* pristine monoclinic HfO2(-111) slab after adding 3.1 HCl per nm² as adsorbate, 1.31 nm² cell: HSE06//r2SCAN+rVV10 (remark: a rebuilt layer, which a real surface needn't reach) valence band maximum of the slab's upper half relative to vacuum -8.02 eV, local LUMO energy in the slab's upper half (vacuum level as zero) -2.23 eV
* H-terminated Si(111) (one H per top Si atom) with 5.2 H per nm² replaced by Br, 1.15 nm² cell: HSE06//r2SCAN+rVV10 (remark: r2SCAN+rVV10 missed its lab check on level shifts) valence band maximum of the slab's upper half relative to vacuum -5.90 eV, local LUMO energy in the slab's upper half (vacuum level as zero) -4.22 eV
* (0001) face of β-Si3N4 (6.0 OH + 6.0 NH per nm²) after adsorption of 5.3 HF per nm², 1.50 nm² cell: HSE06//r2SCAN+rVV10 (remark: a rebuilt layer, which a real surface needn't reach; the starting surface has a lower form) valence band maximum of the slab's upper half relative to vacuum -6.33 eV, local LUMO energy in the slab's upper half (vacuum level as zero) -1.01 eV
* GaAs (110) surface, bare before adsorption, with 11.8 × 10¹⁴ F atoms/cm² adsorbed, 1.35 nm² cell: HSE06//r2SCAN+rVV10 (remark: a rebuilt layer, which a real surface needn't reach; r2SCAN+rVV10 missed its lab check on level shifts) valence band maximum of the slab's upper half relative to vacuum -7.22 eV, local LUMO energy in the slab's upper half (vacuum level as zero) -5.29 eV